Q: What does r2SCAN+rVV10 on rescaled r2SCAN geometries give for N bound to the Al vacancy in Al3Nb (space group I4/mmm) (energetically preferred Al site, 3 Al and 2 Nb in the coordination shell of N) (remark: not checked against measurements)?
A: The vacancy trapping energy of interstitial nitrogen neglecting zero-point energy (positive when trapping is favorable) is 1.37 eV and the N–vacancy binding energy (relative to interstitial N, positive for attraction, with r2SCAN ZPE correction) is 1.36 eV.

Q: What does PBEsol on rescaled r2SCAN geometries give for N trapped at a vacancy of Ni in Ni3Al (space group Pm-3m) (N next to 5 Ni) (remark: not checked against measurements; run without spin, though r2SCAN would give the crystal moments)?
A: The vacancy trapping energy of interstitial nitrogen neglecting zero-point energy (positive when trapping is favorable) is 0.39 eV and the N–vacancy binding energy (relative to interstitial N, positive for attraction, with r2SCAN ZPE correction) is 0.40 eV.